First-principles data

The aluminum–aluminum complex (Al(Si)–Al(Si)) in 4H-carborundum [P63mc] (4H polytype, charge 0, spin 1, on the quasi-cubic site of Si and the quasi-cubic site of Si, about Cs symmetry, nucleus: Si with 4 C at 1.84 to 1.89 Å, 1.84 Å from the atom with the most spin) was studied in r2SCAN on HSE06 geometries (remark: the ground state is unsure; probably depends on the cell's size), where its Voronoi spin population of the atom equals 0.005 electrons.
Within r2SCAN on HSE06 geometries, the tin–lutetium complex (Sn(Hf)–Lu(Hf)) in m-hafnium dioxide (charge +1, spin 1, about C1 symmetry, nucleus: Hf with 7 O at 2.01 to 2.34 Å, 3.77 Å from the atom with the most spin) is found to have a Voronoi spin population of the atom of -0.015 electrons.